First-principles data

crystal  case  experiment  method  CBM depth below vacuum [eV]
stishovite (SiO2)  (110) facet, film thickness 6.0 Å  SiO2 (phase not stated): electron affinity 0.9 eV  LDA  4.40